DFT-r2SCAN gives YRu2Al10 (space group Cmcm) a shear modulus of 75.4 GPa, a Young's modulus of 188 GPa, a Poisson ratio of 0.25, a density of 4.45 g/cm³, a hydrostatic bulk modulus of 124 GPa and a universal anisotropy index of 0.19. r²SCAN+rVV10 gives C10H14MnN4O8 (space group No. 2) a shear modulus of 8.7 GPa, a Young's modulus of 22.8 GPa, a Poisson ratio of 0.31, a density of 1.84 g/cm³, a hydrostatic bulk modulus of 16.1 GPa and a universal anisotropy index of 4.1. r²SCAN+U gives Ba2 F11 Mn2 (space group No. 145) a shear modulus of 19.6 GPa, a Young's modulus of 50.6 GPa, a Poisson ratio of 0.29, a density of 4.47 g/cm³, a hydrostatic bulk modulus of 39.9 GPa and a universal anisotropy index of 0.15. r²SCAN+U gives α-PbCl2-type MnF2 a shear modulus of 29.3 GPa, a Young's modulus of 78.9 GPa, a Poisson ratio of 0.34, a density of 4.78 g/cm³, a hydrostatic bulk modulus of 78.8 GPa and a universal anisotropy index of 1.2. Experimentally, MnF2 (P42/mnm) has a density of 3.98 g/cm³ (single crystal). Experimentally, MnF2 (rutile, P42/mnm) has a shear modulus of 31.65 GPa (300 K, Hill average of single-crystal constants, pulse ultrasonic), a Poisson's ratio of 0.346 (298 K, Hill average from single-crystal elastic constants, ultrasonic pulse) and a bulk modulus of 88.8 GPa (300 K, adiabatic, Hill average of single-crystal constants, pulse ultrasonic). DFT-r2SCAN predicts that Ni1 Pt3 (space group No. 12) has a shear modulus of 85.2 GPa, a Young's modulus of 229 GPa, a Poisson ratio of 0.34, a density of 18.6 g/cm³, a hydrostatic bulk modulus of 243 GPa and a universal anisotropy index of 0.42. DFT-r2SCAN predicts that Ba1 O6 Ti1 U1 (space group No. 14) has a shear modulus of 32.2 GPa, a Young's modulus of 84.8 GPa, a Poisson ratio of 0.32, a density of 6.19 g/cm³, a hydrostatic bulk modulus of 68.6 GPa and a universal anisotropy index of 0.88. DFT-r2SCAN gives As4 Mg1 Pd3 Sr2 (space group No. 115) a shear modulus of 31.7 GPa, a Young's modulus of 84.4 GPa, a Poisson ratio of 0.33, a density of 6.59 g/cm³, a hydrostatic bulk modulus of 82.7 GPa and a universal anisotropy index of 0.24. DFT-r2SCAN gives MgCo2RhC (space group P4/mmm) a shear modulus of 92.9 GPa, a Young's modulus of 236 GPa, a Poisson ratio of 0.27, a density of 7.29 g/cm³, a hydrostatic bulk modulus of 171 GPa and a universal anisotropy index of 0.38.